Calculations on Fe₃Br₅F (#157) with r2SCAN+U+rVV10 yield a magnetic moment of 0.00 μ_B/atom.
With r2SCAN+rVV10, we obtain for MnP-type FeS a magnetic moment of 0.00 μ_B/atom.
With DFT-r2SCAN, we obtain for WReSiN₃ (#164) a magnetic moment of 0.00 μ_B/atom.
Calculations on Cs2CrF5 (P4/mmm) with r2SCAN+U yield a magnetic moment of 0.00 μ_B/atom.
With r2SCAN+U, we obtain for CdMnVO₄ (#74) a magnetic moment of 0.86 μ_B/atom.
With r2SCAN+rVV10, we obtain for Ag₂UCl₆ (#147) (remark: the magnetic order is undecided) a magnetic moment of 0.22 μ_B/atom.
With r2SCAN+U, we obtain for BiMnTeO₆ (#5) a magnetic moment of 0.44 μ_B/atom.
Calculations on Cs₂NaTiCl₆ (#225) with DFT-PBE yield a magnetic moment of 0.10 μ_B/atom.